Calculated properties

r²SCAN run on monoclinic Hg2Li2TeSe (C2/m) finished: Li-site bond distance averaged over the first neighbor shell = 2.852 Å